PtAl₂ (platinum dialuminide) (I4/mcm), (100) face, 12.2 Å thin film by r²SCAN → DOS near EF (about ±0.2 eV) 0.374 states/eV per atom
CsAgCl₂(001) surface (Cmcm), 11.6 Å thin film by RPBE+D3(BJ) → ionisation energy 5.34 eV
SnPb₂SiCGe₃ (Amm2) by PBEsol → DOS near EF (about ±0.2 eV) 0.154 states/eV per atom
NiPdMn₂ (I4/mmm) by WC (remark: not the ground state; doubtful: it includes the strain energy of another functional's geometry) → mixing energy relative to NiMn and PdMn in the Pm3̄m structure 50.56 meV/atom
AuBr (gold(I) bromide) (P4₂/ncm) by revTPSS (remark: doubtful) → mh* (harmonic average over directions) 0.687 m_0
ordered Ge₁.₅Si₁.₅N₄ (R3), Geᵢ⁰ center, 28-atom supercell by PW91 → calculated largest energy gap near the Fermi level 1.330 eV, calculated occupied-unoccupied gap 1.330 eV
Cd₆Te₅Se (P31m) by PBEsol (remark: doubtful: it includes the strain energy of another functional's geometry) → E_f -0.38 eV atom⁻¹
ordered Ge₀.₅Si₀.₅O₂ (C222₁) by TPSS → calculated Eg 4.72 eV
CoNiSi₂(001) surface (P2₁), 8.8 Å thin film by PET-OMat-S (machine-learned potential) → γ_surf 1.17 J/m2
BaSrAlGa7 (Cm) by r²SCAN → DOS near EF (about ±0.4 eV) 0.243 states/eV per atom
ScVSi₄(110) surface (F222), 8.4 Å thin film by PBE → DOS near EF (about ±0.2 eV) 0.731 states/eV per atom
Cd2SSe (P3m1), Ga substituting for Cd (site 3 of 6), 1 in 18 by MACE-MPA-0 (machine-learned potential) → substitutional energy 0.55 eV
TaN (tantalum nitride), (112̄0)-cut slab, ~10 Å thick, outermost Ta replaced by Mo by PBE → work function 4.44 eV
Ni₂GaBi (Pmn2₁) by MACE-MPA-0 (machine-learned potential) → E_f -0.13 eV atom⁻¹
ZrTiGe₂Si₂(100) surface (C2), 6.6 Å thin film by LDA → work function 4.37 eV
CaCdF₄(112̄0) surface (R3̄m), 5.7 Å thin film by HSE06@PBE → EA 2.47 eV
Sn₃S₄Se₂ (Cm), nanosheet, 1L by LDA (remark: doubtful) → EA 5.25 eV
Lu₂Zr₂O₇ pyrochlore by SevenNet-l3i5 (machine-learned potential) → E_f -3.40 eV atom⁻¹
Al3PAsSb (P3m1), neutral Al-on-Sb antisite, 24-atom cell by r²SCAN → average outward movement of the atoms coordinating the defect site -0.045 angstrom, maximum host-atom displacement 0.111 angstrom
SrNi2Ge2 (I4/mmm), (100) surface, 4.1 Å film by vdW-DF-C09 → DOS near EF (about ±0.2 eV) 0.614 states/eV per atom
rhombohedral lithium niobate (R3c), Hg_{Li} center, 1/8 substitution by LAK (remark: doubtful: it includes the strain energy of another functional's geometry) → substitutional energy 6.58 eV
ordered Hf₀.₅Zr₀.₅C (R3̄m), V_{Hf}⁰ center, 28-atom simulation cell, with respect to the elemental phases by PBE (remark: doubtful: it includes the strain energy of another functional's geometry) → E_f 9.49 eV
HfNBr (Pmmn), sheet, 2 layers by r2SCAN+rVV10 → EA 3.87 eV
HfSnO₄ (Cmmm), V_{O}⁰ center (next to 2 Hf and 1 Sn), 24-atom simulation cell, with respect to the elemental phases by MACE-MPA-0 (machine-learned potential) → E_f 4.96 eV